First-principles data

According to r2SCAN, an In atom (bonded to 6 O; 2.56 Å from the defect) at interstitial H (charge -1; as a hydroxyl; nearest metals Zn at 2.2 Å, In at 2.6 Å, Ga at 2.6 Å, In at 2.7 Å and In at 2.8 Å) in amorphous InGaZnO4 (cooled at 3 K/ps) (remark: such values missed their lab check, which had only other elements; a learned potential made the glass; metals trap two of the electrons, and in HSE06 such forms are almost never as stable as charge +1; includes a lasting rearrangement of the glass) has an indium-115 quadrupolar coupling C_Q of 61 MHz and a ηQ of 0.72.